According to r2SCAN, Ag2 Au3 Cu1 in C2/m, monoclinic has a shortest distance from Au to its first shell of neighbours of 2.808 Å and a longest distance from Au to its first shell of neighbours of 2.955 Å.
At the r2SCAN+D3(BJ) level, AgAuCl4 in C2/c shows a shortest distance from Au to its first shell of neighbours of 2.306 Å and a longest distance from Au to its first shell of neighbours of 2.310 Å.
At the r2SCAN level, Ag2 Au4 Ba1 Sr1 Zn4 in C2/m, monoclinic shows a shortest distance from Au to its first shell of neighbours of 2.596 Å and a longest distance from Au to its first shell of neighbours of 3.378 Å.